Relaxed structures from a DFT study of a Si vacancy near the interface of HfO2/SiO2 on Si0.5Ge0.5(001) strained to Si

They can include metastable forms and reference structures, such as a clean host or a free molecule. Learned potentials proposed many of the starting structures, and made any amorphous part.

A periodic cell (Ge40H4Hf33O130Si81, charge -4), relaxed in r2SCAN:
288
Lattice="10.8885 0 0 0 10.8885 0 1.0953 -0.3708 38.3968" pbc="T T T"
O 2.82 2.78 0.049
O 8.278 8.15 0.072
Si 4.008 3.893 0.201
Si 9.433 9.294 0.157
Si 1.569 1.771 0.324
Si 1.942 7.083 0.255
Si 4.006 9.471 0.266
Si 7.17 6.999 0.365
Si 7.451 1.827 0.455
Si 9.085 3.641 0.474
Si 2.805 0.121 1.54
Si 0.175 8.132 1.46
Si 8.451 0.066 1.595
Si 5.618 2.777 1.576
Si 2.99 5.521 1.606
Ge 5.569 8.255 1.567
Ge 10.929 2.826 1.721
Si 8.267 5.44 1.703
Ge 1.508 9.539 2.921
Si 4.224 1.419 2.952
Ge 1.524 4.223 3.019
Si 9.729 6.814 2.959
Ge 6.99 9.632 2.973
Ge 9.717 1.341 3.144
Ge 6.896 4.118 3.101
Ge 4.282 6.867 3.065
Si 8.354 8.192 4.324
Si 5.559 0.06 4.372
Si 2.885 2.776 4.362
Si 0.133 5.515 4.438
Si 2.887 8.247 4.399
Ge 0.226 -0.022 4.494
Si 8.325 2.76 4.459
Ge 5.599 5.508 4.542
Ge 6.943 1.393 5.805
Si 9.691 4.118 5.831
Ge 1.519 6.868 5.792
Ge 9.64 9.526 5.821
Si 4.251 9.592 5.796
Ge 1.591 1.419 5.862
Ge 4.148 4.14 5.867
Ge 7.037 6.901 5.864
Si 8.32 0.044 7.212
Ge 5.563 2.755 7.244
Si 11.048 2.769 7.236
Si 8.367 5.478 7.245
Si 5.575 8.234 7.227
Si 2.9 -0.022 7.257
Si 2.885 5.603 7.279
Ge 11.058 8.214 7.262
Si 9.71 1.348 8.589
Ge 1.522 4.183 8.622
Ge 6.925 4.173 8.639
Ge 6.975 9.584 8.627
Ge 4.244 1.35 8.676
Ge 9.703 6.811 8.684
Si 4.105 7.08 8.67
Ge 1.754 9.309 8.713
Si 8.31 2.702 10.007
Si 2.919 2.825 9.993
Si 5.474 5.588 10.016
Si 8.332 8.21 10.038
Si 11.068 10.777 9.958
Ge 5.545 -0.074 10.146
Ge 11.152 5.567 10.169
Ge 1.547 1.339 11.223
Ge 1.82 7.179 11.238
Ge 4.027 9.15 11.164
Ge 9.628 4.103 11.371
Ge 6.936 6.841 11.418
Ge 6.978 1.367 11.483
Si 4.243 4.165 11.454
Si 9.688 9.524 11.457
Si 2.955 -0.022 12.542
Ge 11.028 2.638 12.678
Si 8.287 5.465 12.816
Si 2.889 5.598 12.762
Si 11.072 8.127 12.772
Si 8.312 -0.055 12.903
Si 5.586 2.76 12.856
Ge 5.605 8.255 12.886
Ge 1.53 4.099 13.971
Ge 1.6 9.604 13.991
Si 4.195 1.279 14.076
Ge 9.73 1.281 14.224
Si 9.673 6.828 14.166
Ge 6.945 4.114 14.296
Ge 4.205 6.862 14.343
Ge 7.02 9.517 14.482
Si 2.608 2.511 15.309
Si 10.865 5.205 15.329
Si 0.544 0.188 15.475
Si 8.68 2.96 15.479
Si 3.258 8.775 15.476
Si 5.03 10.45 15.479
Si 5.833 5.767 15.642
Si 8.243 7.826 15.781
O 1.531 1.421 15.905
O 9.789 4.088 15.949
O 7.033 6.775 16.104
H 0.729 5.836 16.437
O 3.087 3.309 16.657
O 8.146 2.188 16.821
H 5.227 0.066 16.872
O 11.203 10.252 16.885
O 2.493 8.654 16.961
O 5.148 5.363 17.065
O 8.928 8.037 17.28
Si 1.293 9.338 17.822
Si 2.609 3.35 18.202
Si 7.882 2.673 18.341
O 6.483 3.489 18.291
O 1.09 3.955 18.349
O 10.047 5.877 18.345
Si 5.33 4.608 18.466
Si 9.814 7.471 18.523
O 11.255 8.206 18.511
O 2.681 1.85 18.775
O 9.26 3.425 18.793
O 3.832 4.156 18.933
Si 10.532 4.449 18.962
O 1.969 10.22 18.995
O 7.536 1.433 19.293
O 5.947 5.549 19.63
Si 2.098 0.741 19.775
O 9.08 7.742 19.971
O 0.612 1.275 20.183
O 6.739 10.014 20.303
O 10.764 4.657 20.535
Si 7.609 0.478 20.588
O 9.211 0.19 20.768
O 3.016 0.576 21.084
Si 6.426 5.142 21.132
O 7.864 4.448 21.345
Si 10.466 0.989 21.372
Si 9.242 7.952 21.581
Hf 6.03 8.753 21.642
O 5.317 4.109 21.746
O 6.456 6.598 21.849
O 4.168 8.136 21.843
O 7.155 1.144 21.977
O 3.257 5.704 21.952
O 10.391 8.912 22.014
Hf 9.734 4.407 22.147
O 10.076 2.359 22.216
O 2.873 3.111 22.421
O 9.358 6.51 22.376
O 1.627 7.707 22.445
O 7.903 8.511 22.394
Si 3.911 4.33 22.483
O 11.189 0.255 22.623
Si 3.103 7.183 22.59
O 5.431 10.196 22.909
Hf 3.194 1.009 22.996
O 11.313 4.751 23.433
Hf 0.802 9.214 23.473
O 2.724 9.953 23.608
Hf 7.629 6.61 23.685
O 4.892 1.844 23.831
Hf 6.634 0.795 23.877
O 1.693 1.768 24.056
O 3.884 4.547 24.14
O 6.498 4.968 24.131
O 3.479 7.219 24.244
Hf 10.51 1.513 24.281
O 8.477 1.939 24.346
O 8.895 4.821 24.265
O 5.945 7.604 24.347
Hf 1.89 3.799 24.472
Hf 4.523 9.213 24.572
Hf 10.483 6 25.021
O 11.535 7.823 24.993
O 8.842 7.42 25.072
O 10.785 10.599 25.06
O 6.394 10.082 25.197
Hf 5.074 5.899 25.292
Hf 7.516 3.572 25.352
O 3.935 0.202 25.54
O 11.06 3.017 25.567
O 1.451 5.46 25.698
O 6.563 1.684 25.799
Hf 4.541 2.209 26.028
O 2.723 3.034 26.203
O 5.595 3.996 26.261
Hf 2.172 7.272 26.381
O 3.73 8.632 26.354
O 6.796 6.231 26.588
O 3.774 5.967 26.803
O 8.771 9.729 26.848
O 9.942 5.941 26.913
Hf 8.469 7.6 27.106
Hf 10.65 10.406 27.131
Hf 6.8 10.521 27.129
O 8.017 3.733 27.235
O 1.641 0.751 27.319
O 1.396 9.096 27.277
O 10.033 1.429 27.377
Hf 3.28 10.373 27.366
Hf 1.025 2.648 27.495
O 4.6 1.264 27.784
O 6.911 8.609 27.935
Hf 6.582 5.01 28.231
O 1.955 6.838 28.403
O 10.114 7.879 28.366
O 7.265 1.117 28.478
O 10.428 3.859 28.549
Hf 8.889 2.449 28.671
O 2.283 3.778 28.663
Hf 3.488 5.461 28.838
O 4.959 3.875 28.894
O 8.159 6.107 28.89
Hf 10.085 5.813 29.063
O 5.233 6.554 29.082
O 10.685 10.305 29.22
Hf 0.924 8.495 29.347
O 2.905 9.645 29.334
Hf 5.601 1.923 29.519
Hf 5.628 8.595 29.49
O 7.326 3.443 29.724
O 0.932 1.875 29.754
O 5.437 -0.172 30.151
O 3.726 1.609 30.313
O 11.145 6.914 30.488
O 9.265 1.849 30.591
Hf 2.347 3.022 30.553
O 7.243 8.41 30.582
O 2.906 5.163 30.718
Hf 10.899 0.486 30.924
Hf 3.64 10.471 30.969
O 9.563 4.652 31.101
O 4.476 8.598 31.297
O 0.911 9.376 31.258
O 5.856 2.581 31.607
Hf 7.932 3.256 31.694
O 1.928 0.875 32.005
O 1.072 3.75 32.038
Si 7.644 8.493 32.123
Si 10.578 4.534 32.336
O 3.499 3.446 32.442
O 7.114 4.955 32.413
O 9.124 7.932 32.371
Hf 11.108 7.893 32.457
O 9.882 0.122 32.639
O 2.393 7.263 32.593
O 7.437 10.01 32.65
Hf 2.512 5.246 32.785
Si 4.828 2.66 32.862
O 7.824 1.755 32.983
O 11.199 5.86 33.01
O 6.522 7.626 33.024
O 3.212 9.884 33.132
Hf 4.083 7.997 33.24
Si 8.401 0.281 33.255
O 4.241 1.178 33.252
O 4.746 5.982 33.263
Si 2.732 0.517 33.386
O 9.786 3.603 33.441
Si 6.398 5.992 33.385
O 5.43 3.362 34.215
O 11.143 8.753 34.263
O 1.908 0.826 34.704
O 2.45 5.241 34.758
O 7.181 5.901 34.827
O 8.246 0.101 34.888
Si 9.978 3.47 35.089
O 3.449 7.659 35.153
O 11.503 2.931 35.465
O 8.785 2.541 35.631
O 9.621 4.947 35.629
O 9.255 7.496 35.598
O 3.479 2.586 35.712
Si 5.106 2.842 35.733
Si 10.754 8.169 35.7
Si 1.949 2.005 35.819
Si 8.47 6.095 35.8
Si 2.469 6.508 35.759
Si 7.798 1.273 35.899
O 6.185 1.607 35.875
O 11.842 7.029 36.06
O 5.442 3.83 36.993
O 10.806 9.242 36.959
O 2.872 5.927 37.236
O 1.859 1.292 37.273
O 7.852 6.011 37.305
O 8.124 0.8 37.404
H 5.705 9.653 37.42
H 10.661 3.69 37.542
O 3.982 7.984 38.236

A periodic cell (Ge40H4Hf33O130Si81, charge -4), relaxed in r2SCAN:
288
Lattice="10.8885 0 0 0 10.8885 0 1.0953 -0.3708 38.3968" pbc="T T T"
O 2.844 2.754 0.029
O 8.304 8.129 0.078
Si 4.03 3.869 0.191
Si 9.462 9.269 0.17
Si 1.598 1.738 0.301
Si 1.97 7.054 0.26
Si 4.032 9.442 0.265
Si 7.205 6.971 0.379
Si 7.475 1.805 0.457
Si 9.11 3.618 0.47
Si 2.831 0.096 1.534
Si 0.204 8.106 1.465
Si 8.474 0.045 1.598
Si 5.64 2.757 1.572
Si 3.017 5.492 1.608
Ge 5.595 8.228 1.567
Ge 0.07 2.796 1.702
Si 8.3 5.414 1.712
Si 4.247 1.397 2.949
Ge 1.533 9.52 2.922
Ge 1.545 4.194 3.014
Si 9.757 6.792 2.966
Ge 7.012 9.61 2.974
Ge 9.744 1.323 3.142
Ge 6.918 4.097 3.102
Ge 4.305 6.844 3.067
Si 8.379 8.173 4.327
Si 5.582 0.041 4.373
Si 2.908 2.752 4.361
Si 0.16 5.491 4.439
Si 2.912 8.228 4.401
Ge 0.249 -0.039 4.495
Si 8.35 2.742 4.458
Ge 5.623 5.489 4.545
Ge 6.965 1.377 5.806
Si 9.713 4.101 5.834
Ge 1.542 6.85 5.793
Ge 9.662 9.511 5.824
Si 4.273 9.576 5.798
Ge 1.613 1.4 5.867
Ge 4.168 4.119 5.866
Ge 7.06 6.886 5.866
Si 8.342 0.03 7.215
Ge 5.585 2.74 7.246
Si 11.069 2.755 7.239
Si 8.389 5.464 7.248
Si 5.597 8.219 7.229
Si 2.922 -0.039 7.263
Si 2.907 5.584 7.277
Ge 11.082 8.198 7.265
Si 9.73 1.337 8.594
Ge 1.539 4.173 8.626
Ge 6.944 4.162 8.642
Ge 6.991 9.575 8.63
Ge 4.262 1.34 8.68
Ge 9.72 6.801 8.689
Si 4.122 7.065 8.665
Ge 1.776 9.292 8.724
Si 8.33 2.694 10.013
Si 2.936 2.818 9.998
Si 5.492 5.581 10.017
Si 8.352 8.206 10.041
Si 11.089 10.77 9.966
Ge 5.563 -0.08 10.153
Ge 11.171 5.561 10.176
Ge 1.563 1.335 11.233
Ge 1.837 7.181 11.239
Ge 4.036 9.158 11.177
Ge 9.643 4.099 11.378
Ge 6.949 6.842 11.418
Ge 6.993 1.365 11.489
Si 4.259 4.163 11.457
Si 9.704 9.523 11.462
Si 2.971 -0.016 12.563
Ge 11.045 2.637 12.689
Si 8.299 5.47 12.816
Si 2.908 5.601 12.766
Si 11.091 8.13 12.778
Si 8.328 -0.053 12.909
Si 5.599 2.761 12.863
Ge 5.617 8.255 12.891
Ge 1.55 4.102 13.978
Ge 1.608 9.61 14.008
Si 4.21 1.287 14.095
Ge 9.741 1.285 14.236
Si 9.688 6.832 14.164
Ge 6.95 4.13 14.296
Ge 4.212 6.873 14.352
Ge 7.031 9.519 14.483
Si 2.623 2.519 15.331
Si 10.884 5.215 15.329
Si 0.553 0.193 15.496
Si 8.689 2.981 15.469
Si 3.264 8.785 15.499
Si 5.045 10.453 15.492
Si 5.838 5.781 15.656
Si 8.257 7.832 15.778
O 1.541 1.428 15.912
O 9.805 4.099 15.943
O 7.051 6.778 16.105
H 0.752 5.846 16.433
O 3.092 3.306 16.686
O 8.133 2.231 16.809
H 5.255 0.066 16.884
O 11.22 10.269 16.911
O 2.502 8.67 16.984
O 5.142 5.404 17.081
O 8.948 8.054 17.268
Si 1.307 9.357 17.856
Si 2.615 3.356 18.233
Si 7.876 2.713 18.33
O 6.499 3.561 18.303
O 10.062 5.889 18.322
O 1.094 3.961 18.371
Si 5.325 4.657 18.49
Si 9.82 7.481 18.521
O 11.257 8.226 18.533
O 2.691 1.865 18.829
O 9.262 3.441 18.797
O 3.834 4.178 18.948
Si 10.533 4.469 18.964
O 1.987 10.238 19.026
O 7.506 1.453 19.242
O 5.913 5.601 19.664
Si 2.103 0.752 19.828
O 9.054 7.726 19.955
O 0.603 1.274 20.199
O 6.699 10.045 20.266
Si 7.584 0.499 20.535
O 10.738 4.699 20.538
O 9.182 0.21 20.715
O 2.988 0.603 21.158
Si 6.372 5.202 21.173
Si 10.424 1.003 21.36
O 7.823 4.528 21.372
Si 9.223 7.974 21.562
O 4.13 8.167 21.568
Hf 5.961 8.839 21.635
O 5.298 4.13 21.783
O 7.132 1.184 21.914
O 3.259 5.73 21.911
O 6.365 6.649 21.917
O 10.408 8.912 21.941
Hf 9.698 4.438 22.138
O 10.034 2.386 22.183
O 9.345 6.551 22.4
O 1.661 7.731 22.429
O 7.877 8.539 22.358
O 2.838 3.149 22.475
Si 3.88 4.368 22.499
Si 3.165 7.248 22.49
O 11.075 0.255 22.641
O 5.344 10.264 22.915
Hf 3.205 0.977 23.092
O 11.267 4.775 23.436
Hf 0.804 9.206 23.438
O 2.665 9.971 23.616
Hf 7.605 6.682 23.686
Hf 6.632 0.905 23.817
O 4.912 1.97 23.845
O 1.626 1.782 24.039
O 3.652 7.267 24.093
O 3.838 4.603 24.162
O 6.455 5.059 24.159
Hf 10.466 1.525 24.259
O 8.432 2.033 24.305
O 8.847 4.868 24.27
Hf 1.851 3.807 24.439
O 6.025 7.705 24.512
Hf 4.657 9.316 24.74
Hf 10.435 6.018 25.016
O 11.491 7.815 24.954
O 8.809 7.45 25.116
O 6.562 10.217 25.101
O 10.694 10.625 25.078
Hf 7.476 3.635 25.34
Hf 5.011 5.987 25.273
O 3.81 0.367 25.407
O 11.018 3.043 25.558
O 1.397 5.457 25.71
O 6.549 1.754 25.815
Hf 4.518 2.262 25.987
O 2.694 3.064 26.203
O 3.405 8.685 26.213
O 5.567 4.072 26.284
Hf 2.009 7.269 26.442
O 6.737 6.293 26.649
O 3.724 6.084 26.831
O 9.919 6.025 26.937
O 8.644 9.748 26.879
Hf 8.358 7.638 27.116
Hf 10.508 10.428 27.114
Hf 6.619 10.625 27.069
O 1.572 0.776 27.244
O 8.008 3.764 27.226
Hf 3.154 10.404 27.243
O 1.195 9.087 27.297
O 9.992 1.472 27.377
Hf 0.98 2.683 27.452
O 4.717 1.12 27.697
O 6.694 8.733 27.946
Hf 6.538 4.972 28.194
O 9.96 7.918 28.443
O 7.275 1.144 28.496
O 10.413 3.897 28.543
O 1.845 6.816 28.462
Hf 8.874 2.484 28.676
O 2.274 3.761 28.662
Hf 3.414 5.452 28.818
O 4.914 3.794 28.853
O 8.08 6.122 28.888
Hf 10.014 5.847 29.073
O 5.224 6.447 29.161
O 2.795 9.664 29.225
O 10.602 10.344 29.245
Hf 11.697 8.528 29.346
Hf 5.611 1.935 29.456
O 0.942 1.867 29.738
O 7.306 3.471 29.724
Hf 5.819 8.351 29.69
O 5.423 10.476 29.909
O 3.775 1.51 30.261
Hf 2.386 2.96 30.535
O 11.06 6.946 30.52
O 9.268 1.881 30.603
O 2.919 5.13 30.718
O 7.395 8.175 30.747
Hf 3.644 10.363 30.834
Hf 10.897 0.505 30.923
O 9.556 4.65 31.108
O 4.473 8.503 31.262
O 0.916 9.38 31.262
O 5.868 2.539 31.577
Hf 7.931 3.247 31.691
O 1.981 0.862 31.952
O 1.087 3.702 31.999
Si 10.6 4.497 32.315
Si 7.721 8.421 32.299
O 3.522 3.396 32.425
O 7.117 4.949 32.426
Hf 11.173 7.868 32.481
O 9.893 0.128 32.647
O 2.416 7.227 32.599
O 9.182 7.88 32.602
O 7.468 9.979 32.646
Hf 2.527 5.196 32.777
Si 4.861 2.623 32.851
O 7.814 1.737 32.981
O 11.25 5.81 32.991
O 6.526 7.612 33.147
O 3.257 9.853 33.053
Si 8.413 0.275 33.259
Si 2.789 0.489 33.327
O 4.297 1.145 33.258
O 4.759 5.953 33.279
Hf 4.088 7.964 33.276
O 9.814 3.569 33.428
Si 6.406 5.949 33.437
O 5.458 3.345 34.199
O 11.228 8.722 34.294
O 1.962 0.787 34.652
O 2.474 5.209 34.754
O 8.257 0.078 34.887
O 7.213 5.837 34.86
Si 10.014 3.432 35.076
O 3.451 7.628 35.159
O 11.535 2.878 35.441
O 8.814 2.512 35.619
O 9.67 4.913 35.618
O 9.291 7.463 35.609
O 3.506 2.558 35.688
Si 5.13 2.822 35.72
Si 10.792 8.135 35.717
Si 1.986 1.951 35.785
Si 8.517 6.054 35.815
Si 2.482 6.46 35.772
Si 7.82 1.253 35.9
O 6.21 1.59 35.866
O 11.86 6.978 36.086
O 5.46 3.812 36.98
O 10.841 9.212 36.97
O 1.902 1.238 37.24
O 2.909 5.889 37.24
O 7.905 5.965 37.319
O 8.145 0.781 37.402
H 5.73 9.623 37.417
H 10.676 3.666 37.533
O 4.008 7.954 38.23

A periodic cell (Ge40H4Hf33O130Si81), relaxed in r2SCAN:
288
Lattice="10.8885 0 0 0 10.8885 0 1.0953 -0.3708 38.3968" pbc="T T T"
O 2.845 2.736 0.034
O 8.312 8.115 0.082
Si 4.032 3.849 0.192
Si 9.463 9.261 0.168
Si 1.593 1.729 0.297
Si 1.969 7.039 0.273
Si 4.041 9.432 0.277
Si 7.213 6.958 0.375
Si 7.48 1.796 0.464
Si 9.115 3.608 0.482
Si 2.83 0.089 1.541
Si 0.202 8.098 1.474
Si 8.472 0.028 1.607
Si 5.638 2.737 1.582
Si 3.016 5.466 1.617
Ge 5.607 8.213 1.576
Ge 0.075 2.783 1.715
Si 8.305 5.406 1.723
Ge 1.54 9.505 2.922
Si 4.246 1.382 2.968
Ge 1.551 4.168 3.039
Si 9.763 6.782 2.981
Ge 7.02 9.589 2.996
Ge 9.748 1.305 3.144
Ge 6.916 4.085 3.101
Ge 4.301 6.834 3.06
Si 5.573 0.012 4.389
Si 2.911 2.727 4.404
Si 2.916 8.216 4.409
Si 8.393 8.159 4.358
Si 8.351 2.729 4.453
Si 0.174 5.485 4.457
Ge 5.614 5.483 4.535
Ge 0.262 10.827 4.494
Ge 6.967 1.355 5.788
Si 9.721 4.085 5.819
Ge 1.568 6.844 5.821
Si 4.263 9.543 5.833
Ge 9.698 9.501 5.849
Ge 1.61 1.347 5.901
Ge 4.178 4.128 5.881
Ge 7.047 6.861 5.865
Si 8.355 0.027 7.202
Ge 5.597 2.727 7.222
Si 11.066 2.735 7.228
Si 8.377 5.433 7.222
Si 2.913 5.584 7.329
Ge 0.212 8.156 7.32
Si 5.61 8.208 7.258
Si 2.935 10.805 7.337
Si 9.701 1.359 8.579
Ge 1.534 4.138 8.614
Ge 6.975 4.111 8.617
Ge 7.02 9.572 8.616
Ge 4.267 1.362 8.669
Ge 9.675 6.774 8.672
Si 4.274 6.938 8.736
Ge 1.626 9.386 8.866
Si 10.981 -0.035 10.017
Si 8.325 2.684 10.013
Si 2.931 2.809 9.998
Si 5.588 5.475 10.042
Si 8.345 8.195 10.042
Ge 5.632 -0.011 10.099
Ge 11.079 5.466 10.123
Ge 4.112 9.239 11.014
Ge 1.665 7.092 11.133
Ge 1.539 1.358 11.234
Si 4.265 4.137 11.449
Ge 9.609 4.061 11.416
Ge 6.979 6.805 11.416
Ge 7 1.392 11.507
Si 9.647 9.542 11.47
Si 2.931 -0.054 12.502
Ge 11.053 2.639 12.719
Si 2.919 5.63 12.688
Si 11.061 8.157 12.744
Ge 5.583 8.218 12.812
Si 8.296 -0.046 12.915
Si 5.582 2.753 12.877
Si 8.293 5.457 12.852
Ge 1.556 4.149 13.946
Si 4.191 1.245 14.043
Ge 1.605 9.59 13.982
Ge 9.724 1.278 14.232
Si 9.699 6.83 14.152
Ge 6.941 4.102 14.322
Ge 4.18 6.889 14.306
Ge 6.982 9.517 14.435
Si 2.623 2.523 15.291
Si 10.896 5.227 15.335
Si 0.544 0.196 15.469
Si 8.702 2.968 15.495
Si 3.245 8.784 15.497
Si 5.021 10.446 15.476
Si 5.818 5.783 15.621
Si 8.244 7.838 15.745
O 1.515 1.454 15.848
O 9.819 4.101 15.929
O 7.04 6.778 16.042
H 0.762 5.855 16.441
O 3.097 3.278 16.659
O 8.191 2.196 16.839
H 5.249 0.07 16.859
O 11.237 10.288 16.89
O 5.104 5.457 17.048
O 2.497 8.677 16.985
O 8.924 8.059 17.238
Si 1.301 9.373 17.854
Si 2.616 3.351 18.209
O 6.513 3.599 18.183
Si 7.879 2.741 18.33
O 1.097 3.967 18.342
O 10.062 5.909 18.315
Si 5.323 4.665 18.431
Si 9.802 7.498 18.495
O 11.231 8.254 18.52
O 2.686 1.871 18.834
O 9.259 3.472 18.811
O 3.843 4.176 18.91
Si 10.544 4.487 18.949
O 1.975 10.246 19.039
O 7.445 1.547 19.306
O 5.931 5.58 19.624
Si 2.09 0.766 19.837
O 9.025 7.751 19.931
O 0.596 1.3 20.215
O 6.686 10.1 20.309
O 10.777 4.722 20.524
Si 7.551 0.575 20.581
O 9.15 0.287 20.744
Si 6.408 5.199 21.127
O 2.966 0.614 21.184
Si 10.412 1.053 21.374
O 7.86 4.549 21.382
Si 9.225 8.004 21.527
Hf 6.026 8.82 21.635
O 5.317 4.163 21.773
O 6.409 6.673 21.829
O 10.399 8.962 21.891
O 7.108 1.229 21.982
O 3.289 5.773 21.99
Hf 9.754 4.484 22.132
O 10.053 2.435 22.222
O 4.176 8.249 22.209
O 9.349 6.593 22.383
O 7.888 8.585 22.363
O 2.879 3.161 22.498
Si 3.921 4.381 22.525
O 1.579 7.707 22.476
O 11.055 0.292 22.656
Si 3.044 7.2 22.697
O 5.422 10.292 22.905
Hf 3.175 1.051 23.102
Hf 0.717 9.246 23.441
O 11.318 4.826 23.465
Hf 7.611 6.65 23.648
O 2.608 9.975 23.604
Hf 6.606 0.864 23.868
O 4.926 1.969 23.912
O 1.615 1.825 24.051
O 6.498 5.026 24.148
O 3.867 4.617 24.181
Hf 10.46 1.554 24.279
O 8.435 1.997 24.338
O 8.887 4.879 24.267
O 3.374 7.224 24.372
O 5.909 7.631 24.363
Hf 1.871 3.84 24.497
Hf 4.463 9.21 24.452
O 11.487 7.843 24.981
Hf 10.455 6.044 25.056
O 8.755 7.463 25.108
O 10.664 10.619 25.06
O 6.246 10.16 25.223
Hf 7.532 3.623 25.34
Hf 5.069 5.941 25.314
O 3.742 0.345 25.388
O 11.027 3.083 25.584
O 1.405 5.493 25.788
O 6.607 1.686 25.875
Hf 4.567 2.21 26.049
O 2.741 3.022 26.224
O 5.614 4.025 26.259
Hf 2.18 7.329 26.337
O 3.741 8.783 26.356
O 6.725 6.287 26.655
O 3.784 6.037 26.836
O 8.633 9.781 26.849
O 9.816 6.008 26.933
Hf 6.848 -0.233 27.087
Hf 8.327 7.596 27.108
Hf 10.552 10.435 27.116
O 1.486 0.788 27.182
O 8.022 3.769 27.235
O 1.307 9.131 27.198
Hf 3.049 10.483 27.235
O 9.954 1.466 27.368
Hf 0.966 2.727 27.484
O 4.718 0.902 27.683
O 6.526 8.83 27.891
Hf 6.536 4.926 28.221
O 1.964 6.911 28.398
O 9.999 7.953 28.351
O 7.293 1.146 28.521
O 10.417 3.927 28.532
O 2.27 3.8 28.649
Hf 8.904 2.508 28.71
O 4.933 3.679 28.786
Hf 3.403 5.484 28.823
O 8.051 6.182 28.877
Hf 9.984 5.868 29.081
O 5.25 6.401 29.177
O 2.799 9.727 29.199
O 10.649 10.344 29.204
Hf 0.859 8.523 29.31
Hf 5.625 1.891 29.538
O 0.952 1.879 29.683
O 7.326 3.481 29.738
Hf 5.796 8.339 29.723
O 5.437 10.495 29.993
O 3.757 1.517 30.231
O 11.092 6.95 30.449
Hf 2.385 2.982 30.533
O 9.303 1.888 30.604
O 2.931 5.126 30.711
O 7.408 8.212 30.708
Hf 10.926 0.5 30.917
Hf 3.633 10.371 30.852
O 9.566 4.672 31.076
O 4.434 8.48 31.224
O 0.945 9.371 31.221
O 5.879 2.515 31.578
Hf 7.956 3.253 31.729
O 1.973 0.867 31.937
O 1.087 3.699 31.988
Si 10.606 4.511 32.294
Si 7.739 8.414 32.277
O 3.533 3.395 32.404
O 7.106 4.934 32.422
O 9.2 7.853 32.541
Hf 11.191 7.88 32.481
O 9.91 0.103 32.612
O 2.422 7.224 32.597
O 7.491 9.962 32.65
Hf 2.542 5.195 32.794
Si 4.86 2.613 32.855
O 7.837 1.716 32.965
O 11.263 5.824 32.956
O 3.24 9.848 33.032
O 6.531 7.599 33.097
O 4.286 1.13 33.224
Si 8.438 0.256 33.259
Si 2.774 0.485 33.326
O 4.754 5.954 33.279
Hf 4.085 7.963 33.295
O 9.795 3.589 33.396
Si 6.404 5.946 33.434
O 5.46 3.328 34.195
O 11.217 8.722 34.28
O 1.95 0.784 34.646
O 2.469 5.207 34.757
O 8.293 0.075 34.884
O 7.21 5.846 34.852
Si 10.011 3.438 35.059
O 3.448 7.623 35.156
O 11.533 2.883 35.414
O 8.812 2.517 35.595
O 9.672 4.919 35.595
O 9.284 7.469 35.597
O 3.509 2.541 35.676
Si 5.136 2.8 35.722
Si 10.783 8.139 35.714
Si 1.98 1.953 35.781
Si 8.517 6.056 35.809
Si 2.474 6.458 35.781
Si 7.834 1.248 35.896
O 6.221 1.571 35.851
O 11.854 6.982 36.072
O 5.466 3.788 36.983
O 10.84 9.21 36.97
O 1.889 1.249 37.239
O 2.901 5.89 37.247
O 7.915 5.955 37.316
O 8.162 0.789 37.401
H 5.733 9.608 37.426
H 10.681 3.655 37.544
O 4.019 7.934 38.265
